compound; symmetry; theory; formation enthalpy [eV atom⁻¹]; experimental value
V3Ti3Sb2; Pmm2; r2SCAN; -0.34; -
C28H20Cl2F10P2Pt; P-1; r2SCAN+rVV10; -0.41; -
HfHgGeO5; C2/c; r2SCAN; -2.17; -
Sn2Sr2N; P2_1/m; r2SCAN+rVV10; -0.65; -
δ-vanadyl phosphate; -; r2SCAN; -2.42; VO(PO4) (phase not stated): formation enthalpy -1658.5 kJ/mol (298 K)
AcAg2Cs3F9; P-3m1; r2SCAN; -2.78; -
InLiNa2F6; P2_1/c; r2SCAN; -2.97; -
lithium tungstate; R-3; r2SCAN; -2.42; formation enthalpy -1604 kJ/mol (trigonal)